Calculated properties

## a bilayer of α-In2Se3 (fourfold side down) on α-In2Se3 (fourfold side up) in AcBbA BaAcB stacking, sites lettered from the bottom, anions in capitals
rev-vdW-DF2 results
remark: not checked against measurements
rigid-layer shear mode frequency: 10.7 cm^-1
rigid-layer breathing mode frequency: 21.5 cm^-1

## bilayer of MoSSe (Se-Mo-S from the bottom) on MoSSe (S-Mo-Se from the bottom) in AbA CbC stacking, stacking order: bottom → top, anions: uppercase
optB86b-vdW results
remark: not checked against measurements
rigid-layer shear mode frequency: 11.5 cm^-1
rigid-layer breathing mode frequency: 29.2 cm^-1

## two-layer ZrSe$_2$ slab with parallel orientation and AbC-AbC stacking order, stacking order: bottom → top, anions: uppercase
optB86b-vdW results
remark: not checked against measurements
rigid-layer shear mode frequency: 18.3 cm^-1
rigid-layer breathing mode frequency: 33.9 cm^-1

## parallel bilayer HfSe$_2$ with AbC BcA stacking, stacking order: bottom → top, anions: uppercase
optB86b-vdW results
remark: not checked against measurements
rigid-layer shear mode frequency: 8.7 cm^-1
rigid-layer breathing mode frequency: 26.2 cm^-1

## a parallel bilayer of SnS2 in AbC AbC stacking, sites lettered from the bottom, anions in capitals
optB86b-vdW results
remark: not checked against measurements
rigid-layer shear mode frequency: 21.1 cm^-1
rigid-layer breathing mode frequency: 31.9 cm^-1

## antiparallel bilayer of WS2 in AbA CbC stacking, stacking order: bottom → top, anions: uppercase
optB86b-vdW results
remark: not checked against measurements
rigid-layer shear mode frequency: 12.7 cm^-1
rigid-layer breathing mode frequency: 27.2 cm^-1

## bilayer of α-In2Se3-type Ga2Se3 (fourfold side down) on α-In2Se3-type Ga2Se3 (fourfold side up) in AcBbA BaAcB stacking, stacking order: bottom → top, anions: uppercase
rev-vdW-DF2 results
remark: not checked against measurements
rigid-layer shear mode frequency: 11.1 cm^-1
rigid-layer breathing mode frequency: 22.7 cm^-1

## parallel bilayer PtS$_2$ with AbC BcA stacking, stacking order: bottom → top, anions: uppercase
rev-vdW-DF2 results
remark: not checked against measurements
rigid-layer shear mode frequency: 13.9 cm^-1
rigid-layer breathing mode frequency: 30.5 cm^-1

## antiparallel bilayer of GaSe in AbbA CbbC stacking, stacking order: bottom → top, anions: uppercase
rev-vdW-DF2 results
remark: not checked against measurements
rigid-layer shear mode frequency: 13.8 cm^-1
rigid-layer breathing mode frequency: 23.7 cm^-1

## an antiparallel bilayer of InSe in AbbA BaaB stacking, sites lettered from the bottom, anions in capitals
optB86b-vdW results
remark: not checked against measurements
rigid-layer shear mode frequency: 11.8 cm^-1
rigid-layer breathing mode frequency: 24.0 cm^-1

## an antiparallel bilayer of MoSi2N4 in AbBcBbA CbBaBbC stacking, sites lettered from the bottom, anions in capitals
rev-vdW-DF2 results
remark: not checked against measurements
rigid-layer shear mode frequency: 9.1 cm^-1
rigid-layer breathing mode frequency: 30.3 cm^-1

## a parallel bilayer of PtSe2 in AbC AbC stacking, sites lettered from the bottom, anions in capitals
rev-vdW-DF2 results
remark: not checked against measurements
rigid-layer shear mode frequency: 25.9 cm^-1
rigid-layer breathing mode frequency: 26.3 cm^-1